Calculations on Zn3Ga [Pm-3m] with DFT-r2SCAN yield a ΔEf of 0.07 eV/atom. Calculations on Ag₂CdGeSe₂Te₂ [#5] with DFT-HSE06 yield a computed direct band gap of 0.80 eV. With DFT-r2SCAN, we obtain for CV₂Zn MAX phase a computed band gap Eg of 0.00 eV. With DFT-r2SCAN, we obtain for NiPTa [#62] a bulk modulus B0 of 248 GPa. Calculations on ordered Zr₀.₅Ti₀.₅Cr₂ [#164] with the RPA on formation and cohesion (on r²SCAN's orbitals) (remark: from hcp Ti) yield a formation energy in the random phase approximation of -0.06 eV/atom. With DFT-r2SCAN, we obtain for the Li₂Pd (202̄1) surface [#191] a work function Φ of 3.13 eV. Calculations on AlCuSe₄Sn [#82] with r²SCAN+rVV10 yield a crystal density of 5.07 g/cm³, an energy above the lowest-energy combination of other phases of 11 meV per atom and an energy of cohesion of 3.76 eV/atom. Calculations on TiNiAs [Pnma] (temperature: 1600) with PET-MAD yield a difference between the highest and lowest coefficients of linear thermal expansion along the lattice axes over 300–1600 K, from molecular dynamics with a universal machine-learning interatomic potential of 4.1 ppm/K.